Calculated properties

Crystal	Symmetry	Theory	Mean distance from the Au site to its 4 nearest neighbours [Å]
Au2Al2STeSe2	C2	r²SCAN	2.683